Computed values

Ru(10-11) (P63/mmc) with an YScO3(110) (Pnma) overlayer / r2SCAN+rVV10 (remark: an idealized interface; this method failed its lab check) / inverse interface capacitance with frozen ions 0.5 m²/F / added equivalent oxide thickness with frozen ions 0.2 Å
Ir(001)/rutile-structured TiO2(101) / r2SCAN+rVV10 with HSE06 band edges / electron barrier 1.20 eV
AlN(000-1) contacted by HfRh / r2SCAN with HSE06 band edges (remark: this method failed its lab check) / electron barrier 2.39 eV / hole barrier 3.21 eV
c-BN(001) contacted by Nb3Au / r2SCAN / interface energy 3.23 J/m²
P-6m2 TaN(10-10) on I-42d CuBS2(110) / r2SCAN+rVV10 with HSE06 band edges (remark: this method failed a lab check: a barrier's change between two metals on one substrate) / electron barrier 2.05 eV / hole barrier 0.69 eV
GaSb(001) contacted by Nb / r2SCAN with HSE06 band edges (remark: this method failed a lab check: a barrier's change between two contacts on one III–V crystal; this method failed a lab check: a barrier's change between two nitrides or other such compounds on Si or Ge) / electron barrier 0.43 eV / hole barrier 0.10 eV
Sr(111)/NiGe(011) / r2SCAN+rVV10 (remark: this method failed its lab check) / work of separation 2.14 J/m² / work of adhesion (at most twice the metal's surface energy) 0.86 J/m² / contact angle 0 degrees
α-Ga2O3(0001) contacted by MgEr / r2SCAN with HSE06 band edges (remark: this method failed its lab check; 4f levels left out) / electron barrier -0.76 eV / hole barrier 5.39 eV
HfO2–crystalline Hf3MoN4 interface, with 2 interfacial O atoms per nm² / r2SCAN (remark: a learned potential made the glass) / work function of the parted electrode 5.077 eV / unrelaxed work of separation 4.731 J/m²
Tl2PtCl6(110) (Fm-3m) on a SrIn2O4(001) (Pnma) substrate / r2SCAN+rVV10 with HSE06 band edges / valence offset (film less substrate) -0.47 eV / conduction offset (film less substrate) -1.39 eV
YSi2(10-11) (P6/mmm) contact to ZrSe3(001) (P21/m) / r2SCAN+rVV10 with HSE06 band edges (remark: this method failed a lab check: a barrier's change between two metals on one substrate) / electron barrier 0.06 eV / hole barrier 0.88 eV
InP(001) contacted by Pd5In3 / r2SCAN with HSE06 band edges (remark: this method failed its lab check) / electron barrier 0.40 eV / hole barrier 0.93 eV